DFT results

formula & space group & functional & remark & mean atomic volume [A^3/atom] \\
\hline
tetragonal Sn$_4$GeTe$_5$ & I4, No. 79 & PET-OMAD-S (machine-learned potential) & - & 30.0 \\
Al5InAs6 & P31m & r²SCAN & - & 23.7 \\
monoclinic Zr$_4$Ta$_2$Si$_4$C & C2/m, No. 12 & r²SCAN & - & 18.7 \\
monoclinic Hf$_2$ZrSe$_4$Te$_2$ & Cm, No. 8 & rev-vdW-DF2 & - & 26.8 \\
monoclinic In$_2$F$_3$ & C2/m, No. 12 & PBEsol & - & 17.9 \\
Mn3Pt & Pm-3m & PBEsol & - & 11.6 \\
In3AlGa3P2As5 & Cm & r²SCAN & - & 24.4 \\
NaBH4 & P42/nmc & PET-OMat-S+D3(BJ) (machine-learned potential) & - & 8.6 \\
orthorhombic Ag$_5$Cu$_3$ & Pmm2, No. 25 & EAM (force field) & - & 15.5 \\
trigonal SrFeO$_6$I & P312, No. 149 & PBEsol & not the ground state & 13.9 \\
monoclinic YInCu$_2$Sn$_2$S$_6$ & C2, No. 5 & MACE-MPA-0 (machine-learned potential) & - & 22.0 \\
orthorhombic Mo$_2$Pd$_{10}$CuAg$_3$ & Amm2, No. 38 & MACE-MPA-0 (machine-learned potential) & - & 15.6 \\